First-principles data

[r2SCAN] monoclinic GaCsBr3 [C2/m, no. 12]: ⟨d⟩ from the Cs site to its 9 NNs = 3.835 Å